Simulation summary

formula  system  method  remark  thermochemical threshold at 0 K [eV]
the gas-phase dissociative ionization e⁻ + GeHF2Cl → GeF2Cl + H⁺ + 2 e⁻  -  B2GP-PLYP-D3(BJ)//ωB97X-D3(BJ)  not checked against measurements  17.04
gas-phase dissociative ionization e⁻ + Zr(NH2)(NMe2) → Zr(NH2) + NMe2⁺ + 2 e⁻  -  r2SCAN-D4//ωB97X-D3(BJ)  not checked against measurements; a ground state's spin is unsure; the ion is taken intact, though it has a lower isomer  12.39
appearance of F⁺ from gaseous CHF2CF2CH2F under electron impact (co-products: CHF2CF2CH2 + 2 e⁻)  parent molecule: 1,1,2,2,3-pentafluoropropane  ωB97M-V//ωB97X-D3(BJ)  -  22.13
gas-phase dissociative electron attachment e⁻ + TiMeCl3 → TiCl3⁻ + CH3  -  r2SCAN-D4//ωB97X-D3(BJ)  not checked against measurements  0.46
gas-phase dissociative electron attachment e⁻ + GaH2Me → GaHMe⁻ + H  -  r2SCAN-D4//ωB97X-D3(BJ)  not checked against measurements  2.37
gas-phase dissociative electron attachment e⁻ + InF3(NCMe) → InF3⁻ + MeCN  NCMe: acetonitrile  r2SCAN-D4//ωB97X-D3(BJ)  not checked against measurements  -1.42
appearance of H⁺ from gaseous SiH2(CO) under electron impact (co-products: SiH(CO) + 2 e⁻)  -  ωB97M-V//ωB97X-D3(BJ)  not checked against measurements  16.42
process e⁻ + Ga(SH)3 → Ga(SH)2 + SH⁻ (dissociative attachment, gas phase)  -  CCSD(T)//ωB97X-D3(BJ)  not checked against measurements  1.24
the gas-phase ion-pair formation e⁻ + MoBr(CO)3 → Mo(CO)3⁺ + Br⁻ + e⁻  -  r2SCAN-D4//ωB97X-D3(BJ)  not checked against measurements  7.99
the gas-phase dissociative ionization e⁻ + NiOCl → NiO + Cl⁺ + 2 e⁻  -  CCSD(T)//ωB97X-D3(BJ)  not checked against measurements; some of this molecule's thresholds have a large triples correction  16.45
gas-phase dissociative ionization e⁻ + MoCp(NH2)2 → MoCp(NH2)⁺ + NH2 + 2 e⁻  -  B2GP-PLYP-D3(BJ)//ωB97X-D3(BJ)  not checked against measurements; a ground state's spin is unsure  9.11
appearance of Cl⁺ from gaseous GeCl2(C2H4) under electron impact (co-products: GeCl(C2H4) + 2 e⁻)  -  PBE0-D3(BJ)//ωB97X-D3(BJ)  not checked against measurements  16.52
electron-impact ion-pair formation from gas-phase MoHF giving MoF⁺ and H⁻  -  ωB97M-V//ωB97X-D3(BJ)  not checked against measurements  9.69
fragmentation of an isolated SiCl2(NH2)2 molecule into SiCl2(NH2)⁻ and NH2 upon electron attachment  -  PBE0-D3(BJ)//ωB97X-D3(BJ)  not checked against measurements  2.46
electron-attachment-induced cleavage of vapor-phase GeCl2(OH)2 into neutral GeCl(OH)2 and the atomic chlorine anion  -  ωB97M-V//ωB97X-D3(BJ)  not checked against measurements  0.38
the gas-phase ion-pair formation e⁻ + MnCp → Mn⁺ + Cp⁻ + e⁻  -  CCSD(T)//ωB97X-D3(BJ)  not checked against measurements  8.12